Simulation summary

vdW-DF-cx run on MoCoNi [P3m1] (remark: doubtful: it includes the strain energy of another functional's geometry) finished: ΔHf = 0.20 eV/atom
HSE12s run on Nb4VGe3 [#140] finished: electronic density of states near the Fermi level (within about 0.4 eV) = 0.433 states/eV per atom
DFT (PBEsol) run on In2GaAl2Sb5 [I-4m2], (100) surface, 6.7 Å film finished: theoretical bandgap energy = 0.00 eV
HSE06 hybrid DFT run on TaAsTe [Immm], (001) surface, 6.4 Å film finished: workfunction = 4.88 eV
DFT (PBEsol) run on Ti4Fe3Ni [Pmmm], Zr substituting for Ti (next to 8 Fe), 1 in 16 finished: electronic density of states near the Fermi level (within about 0.4 eV) = 0.816 states/eV per atom
DFT-LDA run on hexagonal Ni3In finished: electronic density of states near the Fermi level (within about 0.4 eV) = 1.212 states/eV per atom, largest on-site spin moment = 0.155 μ_B
rVV10 run on sulphotsumoite (Bi3Te2S), vanadium on the Bi site (next to 3 S), 1 in 18 finished: energy of substitution = 0.13 eV
BEEF-vdW run on HfIrGe(100) surface [#62], 9.7 Å film finished: workfunction = 3.55 eV
DFT (PBEsol) run on Fe2Nb2O7 [C2/m], (010) surface, 12.1 Å film finished: ionization energy = 5.03 eV
DFT (PBEsol) run on V3Co [Pm-3n], Mn substituting for V, 1 in 24 finished: energy of substitution = 0.15 eV
r2SCAN+rVV10 run on MnPtSe4 [#12] (remark: not the ground state) finished: mean layer spacing = 5.515 Å
DFT (PBEsol) run on beta-Ti3Au [Pm-3n], As substituting for Au, 1 in 8 finished: electronic density of states near the Fermi level (within about 0.4 eV) = 1.020 states/eV per atom
PET-OMAD-S+D3(BJ) (machine-learned potential) run on RhTeBr [#12] (remark: doubtful: it relaxed to a cell whose proportions differ from the given one's by over 8%) finished: ΔHf = -0.49 eV/atom
r2SCAN+SOC run on In2Ga2N3As [#160], Pb_In defect (4-fold site), 1 in 8 (remark: doubtful: it includes the strain energy of another functional's geometry) finished: energy of substitution = 2.40 eV
r2SCAN+SOC run on Sn5Ge2Si5 [#6], Ga_Sn defect (next to 1 Ge and 3 Sn), 1 in 10 finished: electronic density of states near the Fermi level (within about 0.4 eV) = 0.109 states/eV per atom
r2SCAN meta-GGA run on Ag8As [#139] finished: ΔHf = 0.04 eV/atom
PET-OMat-S (machine-learned potential) run on RuCo2NiAl4 [P4/mmm], neutral Al vacancy, 32-atom cell, from the pure elements finished: formation energy = 3.45 eV
HSE06 hybrid DFT run on LaRhSn2 [Cmcm], (100) surface, 6.8 Å film finished: theoretical bandgap energy = 0.00 eV
HSE06 hybrid DFT run on Sc2W2C3(001) surface [#12], 10.3 Å film finished: workfunction = 4.42 eV
r2SCAN meta-GGA run on Sc4RhPd2Ga [R-3m], (10-10) surface, 6.7 Å film finished: workfunction = 3.44 eV
DFT-LDA run on BaCaTe4 [P4/nbm], (100) surface, 13.8 Å film finished: ionization energy = 4.48 eV
r2SCAN meta-GGA run on YPdGa(001) surface [#62], 7.5 Å film finished: mean nearest-neighbor separation = 2.660 Å, film thickness measured between the outermost atomic centers = 6.370 Å, shortest interatomic distance = 2.525 Å
rMS-RPBEl run on RbCrF6(11-20) surface [#148], 3.8 Å film finished: EA = 6.92 eV
HSE06 hybrid DFT run on ScSbTe(001) surface [#62], 14.5 Å film finished: EA = 4.25 eV
r2SCAN+SOC run on SrSi2 [R-3m], neutral H interstitial, 24-atom cell finished: electronic density of states near the Fermi level (within about 0.4 eV) = 0.204 states/eV per atom
HISS+SOC run on BiGaO3(001) surface [#14], 3.8 Å film finished: theoretical Eg (direct) = 5.003 eV
r2SCAN meta-GGA run on TiNb2Si2(101) surface [#127], 9.2 Å film finished: mean nearest-neighbor separation = 2.506 Å, film thickness measured between the outermost atomic centers = 8.550 Å, shortest interatomic distance = 2.377 Å
DFT (PBEsol) run on MnPd5S [#123], Co_Mn defect, 1 in 4 finished: energy of substitution = 1.33 eV
DFT (PBEsol) run on CuAl2-type AgIn2, Ca_In defect, 1 in 16 finished: electronic density of states near the Fermi level (within about 0.4 eV) = 0.380 states/eV per atom
HSE06 hybrid DFT run on CsClF6(11-20) surface [#166], 14.3 Å film finished: theoretical Eg (direct) = 4.104 eV
DFT (PBEsol) run on La3As2S [Immm] finished: ΔHf = -1.80 eV/atom
r2SCAN meta-GGA run on MgZn3O4 [P21/m] finished: mean atomic volume = 9.6 Å³/atom